Calculated properties

| formula | space group | functional | bandgap calculated with spin–orbit coupling (SOC) [eV] |
|---|---|---|---|
| Sr2FeHfO6 | #225 | r2SCAN+U | 0.00 |
| BiMg30CoO32 | P4/mmm | DFT-HSE06 | 1.99 |
| Na3Hg2PdO6 | #12 | DFT-r2SCAN | 0.00 |
| GeNbTe | #129 | DFT-HSE06 | 0.00 |